DFT results

non-crystalline In-Zn oxide of metal composition In:Zn = 1:3, Zn atom (bonded to 4 O; to 5 O without the defect; 2.69 Å from the defect) at interstitial H (charge -1; as a hydroxyl; nearest metals Zn at 2.2 Å, Zn at 2.3 Å, In at 2.5 Å, In at 2.6 Å and In at 2.6 Å) by HSE06 on r2SCAN geometries (remark: such values missed their lab check; a learned potential made the glass; it may ionize in a larger cell; metals trap two of the electrons, and in HSE06 such forms are almost never as stable as charge +1; includes a lasting rearrangement of the glass) -> C_Q(⁶⁷Zn) -10.3 MHz
LaRu2Ge2 (#139), relaxed using the r2SCAN functional by DFT (PBEsol) -> product of bulk resistivity and electron mean free path for current along a, with constant mean free path 26.7 ×10⁻¹⁶ Ω m², ρ₀λ product along c (constant mean free path approximation) 10.0 ×10⁻¹⁶ Ω m², ρλ product (constant mean free path, from the direction-averaged conductivity) 17.2 ×10⁻¹⁶ Ω m²
amorphous In-Ga-Zn oxide (In:Ga:Zn = 1:2:1), H atom (neighbours Zn at 1.61 Å (which has 2 O), Ga at 1.96 Å (5 O); nearest O at 2.52 and 2.57 Å) at an O vacancy holding two H (charge 0; as two H on metals; the missing O was bonded to 1 Ga and 3 Zn; nearest metals Zn at 1.7 Å, Zn at 1.9 Å, Zn at 1.9 Å, Ga at 2.4 Å and In at 3.5 Å) by LAK on r2SCAN geometries (remark: such values missed their lab check, which had only other elements; a learned potential made the glass; includes a lasting rearrangement of the glass) -> nuclear quadrupole coupling constant C_Q of ²H 0.061 MHz, asymmetry parameter η of the electric field gradient tensor 0.18
alpha-quartz SiO2 (#154), vacancy–As defect pair (V_O–As_Si), spin-polarized, total moment 1 μB at charge state +2 and 0 μB at charge state +1, not the lowest-energy structure but a metastable one at charge state +1 by DD-r2SCAN (remark: it has rearranged away from the named sites; an unsure charge correction) -> (2+/+) thermodynamic transition level above the valence band edge 2.72 eV, (2+/+) thermodynamic transition level below the conduction band edge 7.86 eV
gas-phase reaction SiCl3N(C(CH3)(NCH(CH3)2))(CH(CH3)2) → SiCl3N(C(CH3)(NCHCH3))(CH(CH3)2) + CH3 by rev-vdW-DF2//PBE0-D3(BJ) (remark: not checked against measurements) -> reaction enthalpy ΔrH at T = 298 K 297.1 kJ/mol
isolated Re atom on unsupported graphene with a carbon divacancy by HSE06+rVV10 on r2SCAN+rVV10 geometries (remark: the same calculation in r2SCAN+rVV10 missed its lab check) -> ΔE_min (ref. adatom on pristine sheet) -8.17 eV, transition-state energy for passing through the sheet, relative to an adatom on the pristine sheet -6.69 eV
Si0.5Ge0.5(100)-(2×1), with one H on each dimer atom, C atom (in C4H9O; bonded to 3 H and C) of reacted butanal (turned into C4H9O (with H from the slab, on Si)), coverage 0.82 per nm² by HSE06 ΔSCF on r2SCAN+rVV10 geometries (remark: not checked against measurements; one random arrangement of the alloy; other products may be lower) -> core-level C 1s binding-energy shift (relative to C bonded to 3 H and C in gaseous butanal) -1.38 eV
gas-phase reaction [Ca(NH2)2]2 → 2 Ca(NH2)2 by ωB97M-V//PBE0-D3(BJ) (remark: not checked against measurements) -> dissociation enthalpy at 298 K 295.1 kJ/mol, Gibbs free energy change of the reaction at 298 K and 1 bar 233 kJ/mol, Gibbs free energy change of the reaction at 500 K and 1 bar 191 kJ/mol, Gibbs free energy change of the reaction at 700 K and 1 bar 151 kJ/mol
gas-phase reaction Hf(CH3O)(MeCp)2(CH3) + Si(NH2)4 → Hf(CH3O)(MeCp)2(NH2) + Si(CH3)(NH2)3, second reactant: a molecular model of an amino group; surface modeled: silicon nitride by PW6B95-D3(BJ)//ωB97X-D3(BJ) (remark: not checked against measurements; another of the model's groups binds in the highest saddle, which may lie too low; part of the path wasn't followed, so the barrier may be higher) -> ΔH‡ (298 K, singlet path, vs. separated reactants) 78.1 kJ/mol
non-crystalline Ga-Zn oxide of metal composition Ga:Zn = 1:5, Ga atom (with a share of the trapped electrons; neighbours O at 1.84, 1.89 and 1.95 Å; nearest metal Zn at 2.34 Å; 2.46 Å from the defect) at an O vacancy holding one H (charge -1; as H on metal; the missing O was bonded to 2 Ga and 1 Zn; nearest metals Ga at 1.7 Å, Zn at 1.8 Å, Ga at 2.5 Å, Zn at 3.1 Å and Zn at 3.3 Å) by LAK ΔSCF on r2SCAN geometries (remark: not checked against measurements; a learned potential made the glass; metals trap two of the electrons, and in HSE06 such forms are almost never as stable as charge +1; without the cell's charged background, about 0.2 eV higher per unit of positive charge) -> ΔBE(Ga 2p) relative to the Ga mean in the defect-free film -0.44 eV
initially bare anatase TiO2(101), after replacing 5.2 O per nm² by 2 Cl each, 1.16 nm² cell by r2SCAN+rVV10 (remark: from a provisional projection) -> bond-averaged Cl-Ti ICOHP for added Cl atoms with Ti coordination number 1 -4.74 eV, avg. Cl-Ti bond order from ICOBI, added Cl on 1 Ti 1.04
a-SiO_x with x = 1.75 (simulation cell: Si40O70), reaction Si-O + NH3 → Si-NH2 + H-O of one molecule with one Si-O bond, at one 1.63 Å bond picked as typical, with the attacked Si bonded to 3 O and 1 Si, and the leaving O to 2 Si at an angle of 144° to the bond, with the molecule beside it, before it reacts by r2SCAN+rVV10 (remark: the glass is a bond-switching model) -> internuclear distance r between the attacked silicon and the leaving oxygen 1.62 angstrom, distance of the molecule's nitrogen atom from the attacked silicon atom 3.81 angstrom, separation of the migrating hydrogen from the molecule-derived nitrogen 1.02 angstrom, distance between the leaving-group oxygen and the transferring hydrogen 4.21 angstrom
C (#227), F substitutional, charge -1, spin 1, about C3v symmetry, nucleus: C with 3 C at 1.46 to 1.48 Å, with the most spin, mean of 3 alike by HSE06 hybrid DFT -> smallest-magnitude principal component of the carbon-13 HFC tensor 49.0 MHz, intermediate-magnitude principal value of the ¹³C hyperfine tensor 49.4 MHz, principal ¹³C hyperfine coupling constant of largest magnitude 139 MHz, core-polarization contribution to the ¹³C isotropic hyperfine coupling constant -34.9 MHz
β-ZrF4(100) with one added ZrF4 unit, reaction Zr(CH3)4* → Zr(CH3)4(g) at the added Zr atom (originally bonded to 6 F), 1.54 nm² cell by rev-vdW-DF2//r2SCAN+rVV10 (remark: not checked against measurements) -> E_des of the etch product 1.05 eV
Ti5Si3 (#193), Na substituting for Si, chemical-potential range limited by precipitation of the pure elements or by vacancies forming spontaneously, without other compounds as competing phases by RPBE on r2SCAN geometries (remark: not checked against measurements) -> Na impurity formation energy in the Ti-rich limit, referenced to bulk Na 3.52 eV, Na impurity formation energy in the Si-rich limit, referenced to bulk Na 5.52 eV
pristine (110) facet of Mo, ordered monolayer of the alkyne C10H18 (R-C≡CH → RCC* + ½ H2, R = octyl), molecules packed at 4.77 per nm², 1 to a cell by r2SCAN+rVV10 on rev-vdW-DF2 geometries (remark: this kind of calculation missed its lab check; such changes were mostly too negative) -> overlayer-induced change in work function ΔW -0.94 eV
[ReO3F(H2O)2] species in an aqueous medium, six-coordinate, distorted octahedral, singlet spin state by ωB97M-V/SMD//B3LYP-D4 with no outer waters -> IAO charge on Re 2.23 e, q_IAO(F ligand) -0.60 e, average net charge per oxo ligand from IAO population analysis -0.65 e, average intrinsic atomic orbital (IAO) charge per coordinated water molecule 0.16 e, IAO charge on the most positive H 0.442 e
amorphous In-Ga-Zn oxide (In:Ga:Zn = 1:1:4), O atom (bonded to 3 Zn; 3.73 Å from the defect) at an O vacancy holding one H (charge -1; as H on metal; the missing O was bonded to 4 Zn; nearest metals Zn at 1.1 Å, Zn at 1.6 Å, Zn at 2.2 Å, Zn at 3.2 Å and Zn at 3.3 Å) by r2SCAN meta-GGA (remark: not checked against measurements; a learned potential made the glass; metals trap two of the electrons, and in HSE06 such forms are almost never as stable as charge +1; includes a lasting rearrangement of the glass; without the cell's charged background, about 0.2 eV higher per unit of positive charge; with the core hole its sign may differ) -> initial-state contribution to the O 1s binding energy shift from the average over O atoms in the defect-free film -0.25 eV, initial-state contribution to the O 1s binding energy shift, referenced to the same atom with no defect present 0.02 eV
InGaZnO4 (amorphous, quench rate = 270 K/ps), O atom (bonded to 2 Ga and 2 Zn; 2.61 Å from the defect) at interstitial H (charge +1; as a hydroxyl; nearest metals Ga at 2.3 Å, In at 2.5 Å, Ga at 2.5 Å, Zn at 2.6 Å and Ga at 2.7 Å) by r2SCAN meta-GGA (remark: such values missed their lab check; a learned potential made the glass) -> C_Q(¹⁷O) -2.35 MHz, asymmetry parameter η of the electric field gradient tensor 0.14
porous OSG low-k dielectric (SiCOH) with Si:CH3 = 3:2 (represented by Si27C18O45H54), reaction Si-O + HBr → Si-Br + H-O of one molecule with one Si-O bond, at one typical 1.61 Å bond of the attacked SiO4 unit, leaving O shared by 2 Si with a bond angle of 143°, molecule adjacent prior to reaction by r2SCAN+rVV10 (remark: the glass is a bond-switching model) -> internuclear distance r between the attacked silicon and the leaving oxygen 1.60 angstrom, distance of the molecule's bromine atom from the attacked silicon atom 3.90 angstrom, separation of the migrating hydrogen from the molecule-derived bromine 1.44 angstrom, distance between the leaving-group oxygen and the transferring hydrogen 2.93 angstrom
V_O–Cl complex near the a-SiO2/a-InGaZnO4 interface, distance from interface 2 into the amorphous InGaZnO4: 1.2 Å by HISS (remark: one site in one model; shallow levels aren't counted) -> stable charge state q for any EF in the a-InGaZnO4 gap 1 e
RP-type layered perovskite Ca2TiO4, (001)-oriented film under +2% biaxial strain, space group P42/ncm by DFT (PBEsol) (remark: not checked against measurements) -> calculated band gap 2.1 eV
amorphous SiBCN with 8 at.% H (Si28B24N54C8H10 model), reaction Si-N + H2O → Si-OH + H-N of one molecule with one Si-N bond, at one 1.86 Å bond picked for a low transition state, with the attacked Si bonded to 3 N and 1 C, and the leaving N to 3 Si at angles of 107° and 119° to the bond, in the product by r2SCAN+rVV10 (remark: the glass is a bond-switching model) -> internuclear distance r between the attacked silicon and the leaving nitrogen 2.55 angstrom, distance of the molecule's oxygen atom from the attacked silicon atom 1.66 angstrom, separation of the migrating hydrogen from the molecule-derived oxygen 2.62 angstrom, distance between the leaving-group nitrogen and the transferring hydrogen 1.02 angstrom
the aqueous cleavage of the Si-N bond of Si(NH2)2(OH)-NHSiH3 (a cluster model of silicon nitride) by HF with H3PO4, 3 further explicit waters, etchant at 1 mol/L, its parts already together, associative path by ωB97M-V/SMD//B3LYP-D4 (remark: this method missed its lab check; the vibrations don't confirm a saddle) -> G(TS1) − G(separated reactants) for Si–F formation at 25 °C 17.5 kJ/mol
gaseous InCl2(NSi2H6), NSi2H6: disilylamido by PBE0-D3(BJ) -> r(In-Cl) between the central atom and the ligand 2.308 angstrom, r(In-N) between the central atom and the ligand 2.016 angstrom, central In atomic charge from intrinsic atomic orbitals 1.06 e, Q_Bader of the central In 1.63 e
TiBr4 adsorbed on Al-terminated γ-TiAl(110) by optB88-vdW//rev-vdW-DF2 (remark: the same calculation in rev-vdW-DF2 missed its lab check) -> adsorption energy (negative values indicate binding) -2.42 eV, formation energy relative to Ti(s), HBr(g) and H2(g) -7.58 eV
the gas-phase reaction Sn(OEt)4 + NH3 → Sn(NH2)(OEt)3 + EtOH by CCSD(T)//PBE0-D3(BJ) (remark: not checked against measurements) -> reaction enthalpy ΔHr at T = 298 K 23.7 kJ/mol
hydroxylated m-HfO2(-111) with terminal and bridging OH coverages of 2.3 and 2.3 nm⁻², reacted HfI4 (split into HfI3 (on Hf and O) and I (on Hf)), coverage 0.76 × 10¹⁴ cm⁻² by r2SCAN on r2SCAN+rVV10 geometries (remark: other products may be lower) -> vacuum level (VL) shift due to the adsorbate, referenced to the adsorbate-free surface 1.00 eV
splitting of SiH2(GeH3)-GeH3 (model cluster for SiGe) at its Si–Ge bond by the HF2⁻ anion together with the NH4⁺ cation in aqueous medium, 3 additional explicit water molecules, 1 M preassociated etchant, associative pathway by ωB97M-V/SMD//B3LYP-D4 (remark: this method missed its lab check; no saddle was found, so a constrained structure stands in for it; in ωB97M-V/SMD it lies below a neighboring minimum, so is no barrier from that side) -> free energy of the second transition state (Si–Ge bond breaking) relative to the isolated reactants at 25 °C 81.4 kJ/mol
oxidative addition reaction PtCl2(CO) + H2 → PtH2Cl2(CO) in the gas phase by ωB97X-D3(BJ) (remark: a species has a lower, rearranged form) -> r(H···H) in the product, broken bond 1.95 angstrom, Mayer bond order of the broken H–H bond in the product 0.04, Pt-H distance (shorter new bond in the product) 1.50 Å, Pt-H Mayer bond order (shorter new bond in the product) 0.93, Pt-H distance (longer new bond in the product) 1.54 Å, Pt-H Mayer bond order (longer new bond in the product) 0.84
Si4O5N2/Si(001) interface, O vacancy (charge 0; 1.3 Å into the amorphous Si4O5N2 from the interface; nearest its centre are Si at 1.4 Å, Si at 1.5 Å and N at 2.5 Å) in a stack by PBEsol on HSE06 geometries (remark: atoms' shifts narrowly missed their lab check; one small model of the interface) -> defect-induced O 1s core-level binding-energy shift without final-state effects, for an individual atom 3.5 Å from the defect centre 0.00 eV, defect-induced Si 2p XPS binding energy shift in the initial-state approximation, averaged over 2 atoms located 3.5 Å from the center of the defect 0.01 eV
GaHFCl⁺ → GaHCl⁺ + F (gas phase) by ωB97M-V//ωB97X-D3(BJ) (remark: not checked against measurements) -> ΔE_diss(0 K) 1.47 eV